Computed values

crystal & system & theory & remark & result \\
\hline
4H-silicon carbide & O_i–Mg_Si center, 4H polytype, charge 0, on the C site with 4 Si at 1.88 to 1.90 Å and the Si site with 4 C at 1.88 to 1.89 Å & DFT-r2SCAN & - & q_Bader(C) for one atom 1.7 Å from the defect center -0.64 e; mean Bader charge on 2 C atoms at 2.3 Å from the defect centre -2.73 e; q_Bader(Si) for one atom 2.5 Å from the defect center 2.83 e; C QTAIM charge (single atom, 2.7 Å from the defect centre, lower-valued of 2 site types there) -2.73 e; Bader charge on a single C atom at 2.7 Å from the defect centre, the higher of 2 distinct values there -2.59 e; mean Bader charge on 4 Si atoms at 2.9 Å from the defect centre 2.75 e \\
α-cristobalite SiO2(101) with 4.9 Q³ silanols/nm² & C atom (in C10H10LaO3; bonded to H, O and 2 C; one of 2 alike) of the adsorbed product of the step O-La(C5H5)2* + O3 → O-La(C5H5)(C5H5O3)* (earlier: LaCp3 binds at O-H and loses Cp as CpH), coverage 0.61 per nm² & r²SCAN on r²SCAN+rVV10 geometries & the product may have lower forms; less sure, as electrons probably drifted into a level that the hole pulls down & Q_Bader of C (final state, incl. core-hole charge) -0.61 e; core-hole-induced increase in the adsorbate's Bader electron count (overestimates CT) 0.09 \\
hydroxylated α-Al2O3 (0001) facet with bridge-bonded OH at a surface concentration of 15.3/nm² & C atom (in C10H24N3W; bonded to 3 H and N; one of 2 alike) of the adsorbed product of the step O-H* + W(NtBu)2(NMe2)2 → O-W(NtBu)2(NMe2)* + HNMe2, coverage 0.73 per nm² & r²SCAN on r²SCAN+rVV10 geometries & the product may have lower forms & ground-state Bader charge of C 0.40 e; Q_Bader of C (final state, incl. core-hole charge) -0.75 e; core-hole-induced increase in the adsorbate's Bader electron count (overestimates CT) 0.12; highest minus lowest initial-state C 1s core-level shift (CLS) among like atoms 0.10 eV \\